DFT results

Task: estimate the HSE06 hybrid DFT result for the (10-10) surface of Rh2In2Sn [P-3m1] (7.7 Å film).
Answer: calculated band gap 0.0 eV

Task: estimate the HSE06 hybrid DFT result for S2TeZn3 [P3m1].
Answer: calculated band gap 1.2 eV

Task: estimate the DFT (PBEsol) result for a (110)-oriented Heusler DyPd2Sn surface (t_film = 7.1 Å).
Answer: calculated band gap 0.0 eV

Task: estimate the r2SCAN meta-GGA result for CoLa2NiO5 [P-1].
Answer: calculated band gap 0.8 eV